Computed values

Calculations on the Cu_Rh + C_i defect complex in Rh (space group Fm-3m) (supercell of 108 sites, pair distance 3.32 Å, 3 shared host neighbours, C with 6 neighbouring Rh) with DFT (r2SCAN) (remark: not checked against measurements) yield a pair binding energy (positive when binding is favorable) of 0.150 eV.

With r²SCAN on r²SCAN+rVV10 geometries, we obtain for a C atom (in C2CoNO3; bonded to O and Co; one of 2 alike) of the adsorbed product of the step Co(CO)3(NO) → Co(CO)2(NO)* + CO on hydroxylated α-cristobalite SiO$_{2}$(101) (single silanols, 4.9 OH/nm²) (coverage 0.61 × 10¹⁴ cm⁻²) (remark: the product may have lower forms) a Bader charge on C in the ground state of 0.96 e, a Bader charge on core-ionised C, counting the hole's positive charge of 0.47 e, an increase in the adsorbate's Bader electron population with the core hole (an overestimate of the charge transfer) of 0.10 and a CLS_max − CLS_min for C 1s over like atoms (initial state) of 0.10 eV.